Calculated properties

| formula | system | method | remark | mean q_B(B) [e] | mean q_B(Hf) [e] | mean q_B(Zr) [e] | mean q_B(O) [e] |
|---|---|---|---|---|---|---|---|
| tetragonal (P42/nmc) Hf₀.₅Zr₀.₅O₂:B with B at a cation-site fraction of 12.5% and compensating V_O at an O-site fraction of 3.12% | cell and ions relaxed to zero stress, single Hf₁₄Zr₁₄B₄O₆₂ SQS cell | r2SCAN+rVV10 | the tetragonal cell is distorted, and is tetragonal only on average | 2.42 | 2.72 | 2.68 | -1.38 |